Simulation summary

[PBEsol] InGa2Al3AsP5 in Cm: total (electronic + ionic) dielectric constant = 11.9
[PBEsol] MoPt2 in Immm, (001) facet, film thickness 4.1 Å: average nearest-neighbor distance ⟨d_NN⟩ = 2.724 Å, film thickness measured between the outermost atomic centers = 2.714 Å, shortest interatomic distance = 2.714 Å
[PBE] Cs6InAs3 in P21/m, (010) surface, 6.5 Å film: conduction band minimum below the vacuum level = 1.60 eV
[PBE+D3(BJ)] HfTiSe4 in P-3m1, Bi substituting for Se (next to 3 Ti), 1 in 16 (remark: doubtful: the average over energy may be far from the value at the Fermi level itself, and can even change the other way): density of states N(E) averaged over approximately E_F ± 0.4 eV = 0.369 states/eV per atom